{"formula": "zinc-blende GeSi", "case": "Ag_Ge, ordered cell, defect charge -1", "xc": "HSE06", "remark": "rough, as its electronic state depends on the k-points", "d(Ag–Si) for the 4 closest Si atoms [Å]": 2.41}